First-principles data

compound  space group  functional  remark  formation energy [eV per atom]  experiment
monoclinic SrPb2Br5Cl  Cm  SCAN+rVV10  doubtful: it includes the strain energy of another functional's geometry  -1.65  -
KCaSb  P4/nmm  r²SCAN+D3(BJ)  doubtful: it includes the strain energy of another functional's geometry  -0.98  -
hexagonal MgWN2  P63mc  DFT (PBEsol)  -  -0.72  -
orthorhombic BaSrCa2Sn2  Pmn21  TPSS  doubtful: it includes the strain energy of another functional's geometry  -0.72  -
cubic Ba2As  Fm-3m  DFT (r2SCAN)  -  -1.11  -
MgAsSe2Br  C2/m  PET-OMat-S (machine-learned potential)  -  -0.77  -
CdSnPAs  I212121  rMS-RPBEl  doubtful: it includes the strain energy of another functional's geometry  -0.09  -
trigonal MoAlSi  P3212  DFT (LDA)  doubtful: it includes the strain energy of another functional's geometry  -0.46  -
tetragonal AuAg2In  I4/mmm  optB86b-vdW  -  -0.10  -
tetragonal Sr2CaZn3  P4/mmm  DFT (PBEsol)  -  -0.16  -
orthorhombic CaIrCu  Imma  DFT (PBEsol)  -  -0.30  -
TiCuGe  P-62m  hybrid DFT (HSE06)  doubtful: it includes the strain energy of another functional's geometry  -0.42  -
tetragonal Mg2HfZrCu4  P4/mmm  PET-MAD-S 1.6 (machine-learned potential)  -  -0.16  -
Au2ZnGeTe2Se2  P1  DFT (r2SCAN)  -  -0.22  -
rhombohedral CoNi2Cu  R-3m  r²SCAN+rVV10  doubtful: it includes the strain energy of another functional's geometry  0.02  -
monoclinic Tl4SiGe3P4  Cm  PET-MAD-S 1.6 (machine-learned potential)  -  0.13  -
tetragonal CsLiGa2S4  I-4  r²SCAN+D3(BJ)  doubtful: it includes the strain energy of another functional's geometry  -1.11  -
monoclinic B2In2PAs3  Cm  LAK  doubtful: it includes the strain energy of another functional's geometry  0.13  -
trigonal TaW4Mo  P-3m1  DFT (r2SCAN)  -  -0.08  -
trigonal Hf2Zr2S3Se5  P3m1  HSE06+D3(BJ)  -  -1.66  -
rhombohedral SrAgCuZn  R3m  hybrid DFT (HSE06)  -  -0.16  -
trigonal ZnCd5O6  P31m  r²SCAN+rVV10  -  -1.27  -
orthorhombic AuBiOTe  Cmme  DFT (LDA)  doubtful: it includes the strain energy of another functional's geometry  -0.64  -
tetragonal ordered W0.5Mo2.5Pt  P-4m2  DFT (PBEsol)  -  -0.11  -
tetragonal Cd2YSnN  P4/mmm  DFT (LDA)  doubtful: it includes the strain energy of another functional's geometry  -0.39  -
monoclinic B5N2PAs2  Cm  PET-OMat-S (machine-learned potential)  -  -0.06  -
IrAl2  P-62m  MS-B86bl  -  -0.78  -
monoclinic Mg4Ag5PdSn2  Cm  BEEF-vdW  doubtful: it includes the strain energy of another functional's geometry  -0.19  -
Sr2ScTaO6  R-3  N12  doubtful: it includes the strain energy of another functional's geometry  -3.14  -
OsSi2  Fm-3m  hybrid DFT (HSE06)  -  -0.11  OsSi2 (Cmce): formation enthalpy = -114.7 kJ/mol
monoclinic NaLi3H4Se4  C2  optB88-vdW  doubtful: it includes the strain energy of another functional's geometry  -0.65  -
monoclinic Sr2MgTeO6  C2/m  DFT (LDA)  -  -2.74  -